Formula	Case	Theory	Remark	Rice-Wang strengthening energy per solute atom (positive = strengthening, negative = embrittling), solute left at its as-cleaved site [eV]	ΔW_sep per unit area, no solute redistribution after cleavage [J/m2]
Al at the Σ5 (001) twist grain boundary in fcc Ir	Γ = 1/0.74 atoms/nm²	r²SCAN	only its sign was checked against measurements	-0.08	-0.02